At the PBE level, monoclinic Al2Ge2O7 (C2/c) shows an average of the 5 shortest interatomic distances from the Al site of 1.862 angstrom.